[r²SCAN] Ta2TcB2 (Cmmm): crystallographic density Dx = 13.51 g/cm³, energy relative to competing phases = -26 meV atom⁻¹, cohesive energy (E_coh) = 7.67 eV per atom, D(EF) = 0.29 per eV per atom
[r2SCAN+rVV10] HgF2·H2O (P2_1/m): crystallographic density Dx = 6.83 g/cm³, energy relative to competing phases = 28 meV atom⁻¹, cohesive energy (E_coh) = 3.02 eV per atom
[r²SCAN] BiTaO4 (C2/c): crystallographic density Dx = 9.53 g/cm³, energy relative to competing phases = 40 meV atom⁻¹, cohesive energy (E_coh) = 5.99 eV per atom [measured: BiTaO4 (phase not stated): density = 9.149 g/cm³ (from XRD lattice parameters)]
[r²SCAN] KAlOS (Cmce): crystallographic density Dx = 2.20 g/cm³, energy relative to competing phases = 91 meV atom⁻¹, cohesive energy (E_coh) = 4.72 eV per atom
[r2SCAN+U+rVV10] CuCrO4 (P-1): crystallographic density Dx = 3.97 g/cm³, energy relative to competing phases = 18 meV atom⁻¹
[r²SCAN] CsRb4Tl3Sn8O12 (R3): crystallographic density Dx = 5.41 g/cm³, cohesive energy (E_coh) = 3.86 eV per atom
[r²SCAN] La2CdPdO6 (P2_1/c): crystallographic density Dx = 7.26 g/cm³, energy relative to competing phases = -38 meV atom⁻¹, cohesive energy (E_coh) = 5.32 eV per atom
[r²SCAN] Lu2OCl4 (Pnna): crystallographic density Dx = 4.51 g/cm³, cohesive energy (E_coh) = 5.23 eV per atom
[r2SCAN+U+rVV10] Cs2Sc2Ti3O10 (C2/c): crystallographic density Dx = 4.81 g/cm³, energy relative to competing phases = 55 meV atom⁻¹
[r²SCAN] Co4NbTe4 (I4/m), no spin: crystallographic density Dx = 8.15 g/cm³, cohesive energy (E_coh) = 3.78 eV per atom, D(EF) = 1.071 per eV per atom
[r²SCAN] La23GdO31Cl8F (Cm): crystallographic density Dx = 5.39 g/cm³, energy relative to competing phases = 49 meV atom⁻¹, cohesive energy (E_coh) = 6.60 eV per atom
[r²SCAN] ZrW3Zn (P4/nmm): crystallographic density Dx = 13.91 g/cm³, cohesive energy (E_coh) = 6.29 eV per atom, D(EF) = 0.527 per eV per atom
[r2SCANh] Ag24BiO4(PO4)7 (I23): crystallographic density Dx = 6.61 g/cm³, energy relative to competing phases = 26 meV atom⁻¹
[r2SCAN+rVV10] TaNb5O8(PO4)4F2 (P2_1/c): crystallographic density Dx = 3.84 g/cm³, energy relative to competing phases = 29 meV atom⁻¹, cohesive energy (E_coh) = 6.32 eV per atom
[r²SCAN] Mg8RhTi31N40 (P4/m): crystallographic density Dx = 5.11 g/cm³, energy relative to competing phases = 24 meV atom⁻¹, cohesive energy (E_coh) = 6.19 eV per atom, D(EF) = 0.30 per eV per atom
[PBEsol] V5HTe4 (I4/m): crystallographic density Dx = 7.16 g/cm³, energy relative to competing phases = -1 meV atom⁻¹, D(EF) = 0.62 per eV per atom
[r²SCAN] ThSiN (R-3m): crystallographic density Dx = 7.85 g/cm³, energy relative to competing phases = -53 meV atom⁻¹, cohesive energy (E_coh) = 6.45 eV per atom
[r²SCAN] Pt15RuS16 (I-4): crystallographic density Dx = 10.68 g/cm³, cohesive energy (E_coh) = 4.81 eV per atom
[r2SCAN+rVV10] MnC4O5N (C2/c): crystallographic density Dx = 2.04 g/cm³, energy relative to competing phases = 560 meV atom⁻¹, cohesive energy (E_coh) = 5.48 eV per atom
[PBEsol] LiCa3YMg3S8 (R-3m): crystallographic density Dx = 2.86 g/cm³, energy relative to competing phases = 20 meV atom⁻¹
[r²SCAN] Hf5Sn3 (P6_3/mcm): crystallographic density Dx = 11.88 g/cm³, energy relative to competing phases = -25 meV atom⁻¹, cohesive energy (E_coh) = 5.63 eV per atom, D(EF) = 0.45 per eV per atom
[r²SCAN] ScInO3 (Ibca): crystallographic density Dx = 5.51 g/cm³, energy relative to competing phases = 29 meV atom⁻¹, cohesive energy (E_coh) = 5.81 eV per atom
[r²SCAN] SrLaGaZrO6 (Pc): crystallographic density Dx = 6.26 g/cm³, cohesive energy (E_coh) = 6.38 eV per atom
[r²SCAN] LaTaON2 (Pna2_1): crystallographic density Dx = 9.08 g/cm³, energy relative to competing phases = 10 meV atom⁻¹, cohesive energy (E_coh) = 7.10 eV per atom